DFT results

orthorhombic Mg2Zn2S2SeTe in Pmm2, (1+1) SL by PET-OMat-S (machine-learned potential) => formation energy -0.93 eV/atom
monoclinic Zr2SnPt in C2/m, (2+2) SL by r²SCAN (remark: doubtful: it includes the strain energy of another functional's geometry) => formation energy -0.82 eV/atom
V2Ru3Ir3 in R-3m, 1 + 1 superlattice by LDA (remark: doubtful: it includes the strain energy of another functional's geometry) => formation energy -0.31 eV/atom
tetragonal CaCoRuSiGe in P4mm, (2+2) SL by SevenNet-l3i5 (machine-learned potential) => formation energy -0.58 eV/atom
orthorhombic Hf4ZrTiN2 in Cmmm, (2+2) SL by PET-OMAD-S (machine-learned potential) => formation energy -0.95 eV/atom
trigonal LiYbAg2P2 in P-3m1 by r²SCAN (remark: doubtful) => formation energy -0.65 eV/atom
SrO4 in P2/m by PBEsol (remark: doubtful: a reported test of magnetic order or of stability may not show what is said of it) => formation energy -1.05 eV/atom
Pd2In3Ga in Pn-3m by PET-MAD-S 1.6 (machine-learned potential) => formation energy -0.44 eV/atom
Y4PTeSe2 in P2/m by MACE-MPA-0 (machine-learned potential) => formation energy -1.67 eV/atom
orthorhombic MoWBC2 in Imm2, (1+1) SL by optPBE-vdW => formation energy 0.30 eV/atom
ZrSnS2Se2 in Cm by HSE06+D3(BJ) (remark: doubtful: it includes the strain energy of another functional's geometry) => formation energy -1.04 eV/atom
orthorhombic MoAs2 in Cmc21 by HSE06 => formation energy -0.30 eV/atom
CuCNS in P63mc by PBEsol => formation energy 0.14 eV/atom
ZrScAl in P3m1, 2 + 2 superlattice by r²SCAN => formation energy -0.37 eV/atom
tetragonal Os4Al in I4/m by PET-MAD-S 1.6 (machine-learned potential) => formation energy 0.06 eV/atom
rhombohedral CuGeAsTe in R3m by OFR2 (remark: doubtful: it includes the strain energy of another functional's geometry) => formation energy -0.03 eV/atom